α-quartz GeO2 (space group P3121), Hf on Ge's site next to interstitial H, charge 0, spin 1/2, about C1 symmetry, nucleus: O with 2 Ge at 1.73 to 1.78 Å, 1.78 Å from the atom with the most spin
functional: r²SCAN on HSE06 geometries
remark: this charge is never the stable one; in a test radical the isotropic part was over 25% off the all-electron value
isotropic part of the ¹⁷O hyperfine tensor: -40.0 MHz
anisotropic part b of the ¹⁷O hyperfine interaction (A∥ = a_iso + 2b): -3.91 MHz

bare (0001) surface of θ-TaN ending in an Ta layer, ordered monolayer of the phosphonic acid C10H6F17O3P (R-PO(OH)2 → RPO3H* + ½ H2, R = 1H,1H,2H,2H-perfluorodecyl), packing density 2.69 molecules/nm², 1 per supercell
functional: rev-vdW-DF2
remark: this kind of calculation missed its lab check; such tilts were far too large; a packing that reacted further is lower, so the layer may not last
tilt angle of the tails relative to the surface normal: 51 degrees

wurtzite aluminum nitride, pair made of a substitutional lithium impurity at the aluminum site and a substitutional silicon impurity at the aluminum site (Li(Al)–Si(Al)), most favourable atomic arrangement for each defect charge
functional: r²SCAN
remark: not checked against measurements
charge-state -1 relaxation volume, Fermi level pinned to the valence band edge: -0.6 Å^3
relaxation volume at charge -1, Fermi level at the bottom of the conduction band: -7.4 Å^3
linear strain dependence of the formation energy under in-plane biaxial tension on (001), defect charge -1, Fermi level pinned at the valence band edge: -113 meV/%
strain derivative of the defect formation energy for uniaxial stress along [100] (tensile strain positive), charge state -1, EF at the VBM, minimum over defect orientations: -53 meV/%
upper limit over orientations of the formation energy vs. tensile strain slope, uniaxial stress along [100], charge -1, Fermi energy at the valence band edge: -32 meV/%

adsorbate-free rutile-type SnO2(110), ordered monolayer of the carboxylic acid C8H8O2 (R-COOH → RCOO* + H*, R = benzyl, H* on a surface anion), packing density 2.33 molecules/nm², 1 per supercell
functional: rev-vdW-DF2
remark: this kind of calculation missed its lab check; sensitive to the slab's thickness; such tilts were far too large
tilt angle of the tails relative to the surface normal: 77 degrees

amorphous SiOCN network in which 11% of the atoms are hydrogen (simulation cell Si40O40N18C10H14), reaction Si-C + HCl → Si-Cl + H-C of one molecule with one Si-C bond, reaction at the bond whose TS lies lowest of those examined
functional: r²SCAN+rVV10
remark: barely checked against measurements; the glass is a bond-switching model; probably about 0.2 eV too low, to judge by coupled cluster on molecules; a higher saddle may lie on the way
activation barrier ΔE‡ referenced to the molecule's most stable precursor state at the bond: 0.54 eV

hexagonal molybdenum phosphide (space group P-6m2, #187), freestanding 1.12 nm thick membrane with (10-10) surface orientation, made, asymmetric slab of 8 atomic layers, ordered O adlayer of 9.7 atoms/nm² on the P-terminated top surface, T = 300 K, transport along [1-210]
functional: PBEsol + non-self-consistent spin-orbit coupling on rescaled r²SCAN geometries
remark: not checked against measurements
conductance per unit width in the ballistic limit: 7.30 G₀/nm
Sharvin conductance per unit cross section GSh/A: 0.508 ×10¹⁵ S/m²
ballistic G/A as a fraction of the bulk value: 0.809
bulk-normalized conductivity (CRTA, same τ as bulk): 0.597
G_bal/G_bal,clean along the same crystal direction: 0.909

amorphous InGaZnO4 with 6.9 OH per nm², band of the rock of CH2 bonded to C and N (mixed with the rock of CH3 bonded to C; the lower in wavenumber of 2 such; 2 modes per cell) at the reacting site before the step O-SiH2(NEt2)* + H2O → O-SiH2(OH)* + HNEt2 (earlier: SiH2(NEt2)2 binds at O-H and loses NEt2 as HNEt2), 1.2 nm² cell
functional: r²SCAN+rVV10
remark: not checked against measurements; one small patch, and a learned potential made the glass
IR band intensity per simulation cell (electric field along the surface normal): 1.9 km/mol

amorphous Ga-Zn oxide (Ga:Zn = 1:2), O atom (bonded to 1 Ga and 3 Zn at 1.92 to 2.09 Å), defect-free, quenched sample 3
functional: r²SCAN
remark: such values missed their lab check; a learned potential made the glass
C_Q (e²qQ/h) of ¹⁷O: -3.68 MHz
EFG tensor asymmetry: 0.24

reaction Me-amd* → CH3NC(CH3)NCH2* + H* on Ru(10-15) precovered with 17.7 Si per nm², 1.35 nm² cell, Me-amd: N,N'-dimethylacetamidinate
functional: rev-vdW-DF2
remark: this method missed its lab check on clean surfaces' barriers; the surface itself rearranges; the layer rearranges into a lower form than its reference; the layer is metastable; a lower path, on which other bonds change too, may exist
activation barrier relative to the adsorbed reactant: 1.78 eV

gaseous SiHBr(CH3)2
functional: ωB97X-D3(BJ)
dipole moment: 2.36 D

zircon-type hafnium silicate, nitrogen in an interstitial position (N(i)), ground-state configuration along the migration path
functional: HSE06
remark: not checked against measurements
lowest eigenvalue of the elastic dipole tensor in charge state +3, with the Fermi level at the VBM (positive for lattice expansion): 2.1 eV
intermediate principal component of the defect elastic dipole in charge state +3, Fermi energy at the valence-band maximum, positive for a defect that expands the host: 14.7 eV
largest principal elastic dipole component, q = +3, Fermi level referenced to and set at the VBM (positive sign for lattice dilation): 20.8 eV

the aqueous reaction H2O2 + Si(OH)3(Si(GeH3)(SiH3)2) → H2O + Si(OH)3(OSi(GeH3)(SiH3)2), undissociated molecules at 1 mol/L in pure water, no explicit solvent
functional: ωB97M-V/C-PCM//B3LYP-D4
remark: checked against only a few measurements
free-energy change ΔG from reactants to products at 25 °C: -511.8 kJ/mol

gas-phase abstraction reaction of SiHCl3 with GeH3 to give SiHCl2 and GeH3Cl
functional: PBE0-D3(BJ)//ωB97X-D3(BJ)
remark: the same calculation in ωB97M-V missed its lab check on activation energies
enthalpy of activation at 298 K (doublet pathway, from separated reactants): 70.3 kJ/mol

amorphous Ga-Zn oxide (Ga:Zn = 1:5), O atom (bonded to 3 Zn; to 4 Zn without the defect; 3.25 Å from the defect) at interstitial H (charge +1; as a hydroxyl; nearest metals Zn at 2.4 Å, Zn at 2.5 Å, Zn at 2.6 Å, Zn at 2.6 Å and Ga at 2.8 Å)
functional: HSE06 on r²SCAN geometries
remark: such values missed their lab check; a learned potential made the glass
C_Q (e²qQ/h) of ¹⁷O: 3.48 MHz

bare monoclinic ZrO2(-111), O atom (in C12H10Co2O6; bonded to C; one of 4 alike) of reacted dicobalt hexacarbonyl tert-butylacetylene (rearranged), coverage 0.75 per nm²
functional: HSE06 ΔSCF on r²SCAN+rVV10 geometries
remark: its lab check passed, but had no case like this; other products may be lower; less sure, as electrons probably drifted into a level that the hole pulls down
O 1s core ionization energy (relative to the vacuum level of the surface with no adsorbate, calibrated using one experimental peak): 539.12 eV
O 1s relative binding energy (substrate line set to zero): 3.95 eV

MoN (space group Pnma), B migration by the interstitial mechanism, at rest B takes a site of N and pushes that atom out, in the fastest direction, along [001], under 1 bar each of B2H6 and H2, as if the solution stayed dilute and no compound formed
functional: PBEsol + harmonic transition-state theory on rescaled r²SCAN geometries and vibrations
remark: not checked against measurements; the defect's cell may have distorted, which slightly raises its energy
common logarithm of the permeability coefficient in atoms per metre per second at 100 °C: -36.7
common logarithm of the permeability coefficient in atoms per metre per second at 400 °C: -7.9
common logarithm of the permeability coefficient in atoms per metre per second at 800 °C: 5.5